Simulation summary

Task: estimate the rev-vdW-DF2 result for SiH2OC(CH3)(CHC(CH3)(O)) adsorbed on the Rh(100) surface (remark: this method missed its lab check; some starts fell apart, so it may be short-lived).
Answer: ΔE_form (ref. CH4(g), H2O(g), SiH4(g), H2(g)) 1.98 eV

Q: What does r2SCAN give for Al_Zr point defect close to the interface of amorphous ZrO2 on amorphous Al2O3 (0.7 Å into the amorphous ZrO2 from interface 1, at a site bonded to 7 O, Fermi level at the VBM of amorphous ZrO2, against fcc Al and hcp Zr) (remark: one site in one model; includes a wider rearrangement of the stack; not checked against measurements)?
A: The E^f (q = +1) is 2.53 eV and the E^f (q = -1) is 3.52 eV.

Task: estimate the rev-vdW-DF2 result for adsorbed Al(CH3)2 on the aluminum-terminated (110) surface of Al3Ta already bearing 8.6 CH3O per square nanometer (surface cell area 1.4 nm²) (remark: this method missed its lab check on clean surfaces; the surface itself rearranges; the layer rearranges into a higher form than its reference, and a lower one may exist; an adsorbed state may be short-lived; the layer has a lower arrangement that the search missed).
Answer: formation energy referenced to solid Al and gas-phase CH4 and H2 0.93 eV

Task: estimate the rev-vdW-DF2 result for adsorbed H atom on the Si-terminated (011) surface of PtSi (cell axes b < a < c) carrying 17.7 preadsorbed Pt per nm² (surface cell area 1.58 nm²) (remark: this method missed its lab check on clean surfaces).
Answer: formation energy w.r.t. H2 gas -0.40 eV and shift in adsorption energy vs. the clean surface (positive if weaker) 0.24 eV

Q: What does HSE06 give for interstitial hydrogen near the 4H-SiC(11-20)/SiO2 interface (6.8 Å into the 4H-SiC from interface 1, bonded to 1 C + 1 Si at charge +1, bonded to 4 Si at charge -1, Fermi level at the VBM of 4H-SiC, against H2 molecules) (remark: one site in one model; its depth differs with its charge; not checked against measurements)?
A: The E^f (q = -1) is 4.23 eV.

Task: estimate the rev-vdW-DF2 result for NH2NH adsorbed on Ir(211) precovered with 9.1 NH per nm² (1.09 nm² cell) (remark: this method missed its lab check on clean surfaces; the layer rearranges into a higher form than its reference, and a lower one may exist).
Answer: formation energy with NH3(g) and H2(g) as reference states 1.34 eV and shift in adsorption energy vs. the clean surface (positive if weaker) 1.29 eV

Q: What does r2SCAN give for amorphous gallium zinc oxide (Ga:Zn = 1:5 in atomic ratio) with interstitial chlorine (for E_F at the CB minimum and ½Cl2 as the reservoir, at the position where Cl settles at charge -1 as chloride, with bond distances to Zn of 2.38, 2.41 and 2.67 Å) (remark: a learned potential made the glass; not checked against measurements; one site in one model; includes a lasting rearrangement of the glass)?
A: The defect formation energy E^f[X^q] for q = -1 is -1.87 eV.

Task: estimate the r2SCAN result for a Ge vacancy near the interface of SiO2 on Si0.75Ge0.25(110) strained to Si (4.6 Å into the Si0.75Ge0.25 from interface 2, at a site bonded to 4 Si, Fermi level at the VBM of Si0.75Ge0.25, against Ge) (remark: one site in one model; not checked against measurements).
Answer: E^f (q = -2) 3.86 eV

Task: estimate the r2SCAN result for a silicon vacancy close to the Si(001)/Si4O5N2 interface (1.0 Å into the Si from interface 1, at a site bonded to 1 O + 3 Si, Fermi level at the VBM of Si, against Si) (remark: one site in one model; its rebonding leaves an atom further out short of a bond; not checked against measurements).
Answer: E^f (q = +2) 3.06 eV

Task: estimate the HSE06 result for As_Al near the Al2O3/In0.5Ga0.5As(001) heterointerface on the cation-terminated face (2.1 Å into the amorphous Al2O3 from interface 1, the upper cation-terminated (001) face of In0.5Ga0.5As against Al2O3, at a site bonded to 6 O, Fermi level at the VBM of In0.5Ga0.5As, against grey As and fcc Al) (remark: one site in one model; a hybrid's energy for a metal is a doubtful reference; not checked against measurements).
Answer: E^f (q = +2) 5.86 eV and E^f (q = +1) 6.57 eV

Q: What does r2SCAN give for interstitial F in amorphous In-Ga-Zn oxide (In:Ga:Zn = 2:2:1) (at a site where it rests at charge -1 as a fluoride ion, with F bonded to Zn at 2.00 Å, In at 2.20 Å, In at 2.47 Å, Fermi level at the conduction band minimum, against ½F2) (remark: a learned potential made the glass; not checked against measurements; one site in one model; includes a lasting rearrangement of the glass)?
A: The defect formation energy E^f[X^q] for q = -1 is -3.23 eV.

Q: What does rev-vdW-DF2 give for CHCHCC* on Si/Ti-terminated Ti5Si3(0001) (remark: this method missed its lab check; the program warned about an electronic state)?
A: The formation energy with CH4(g) and H2(g) as reference states is 3.69 eV.

Q: What does r2SCAN give for interstitial O close to the interface of Al2O3 on the Ga-terminated (001) surface of GaAs (0.5 Å into the GaAs from interface 2, the lower cation-terminated (001) face of GaAs against Al2O3, bonded to 1 As + 1 Ga at charge 0, bonded to 1 Al + 2 Ga at charge -2, Fermi level at the VBM of GaAs, against O2 molecules) (remark: one site in one model; its depth differs with its charge; not checked against measurements)?
A: The E^f (q = -1) is 0.03 eV and the E^f (q = -2) is 0.09 eV.

Q: What does rev-vdW-DF2 give for atomic H adsorbed on Si-terminated tetragonal WSi2(112) precovered with 4.8 CH per nm² (1.24 nm² cell) (remark: this method missed its lab check on clean surfaces; the surface itself rearranges)?
A: The formation energy w.r.t. H2 gas is -0.71 eV and the shift in adsorption energy vs. the clean surface (positive if weaker) is -0.14 eV.

Task: estimate the HSE06 result for O_i near the a-HfO2/a-InGaZnO4 interface (3.8 Å into the amorphous HfO2 from interface 1, bonded to 3 Hf at charge +2, bonded to 1 Ga + 2 Hf + 1 In at charge -2, Fermi level at the VBM of amorphous InGaZnO4, against O2 molecules) (remark: one site in one model; its depth differs with its charge; not checked against measurements).
Answer: E^f (q = -2) 4.68 eV

Task: estimate the rev-vdW-DF2 result for AlH(CH3) adsorbed on Al/Rh-terminated RhAl(110) precovered with 3.0 PF3 per nm² (1.01 nm² cell) (remark: this method missed its lab check on clean surfaces; a bond is so stretched that an adsorbate may be little more than its pieces).
Answer: E_f relative to Al(s) and CH4(g) -1.30 eV and shift in adsorption energy vs. the clean surface (positive if weaker) 0.06 eV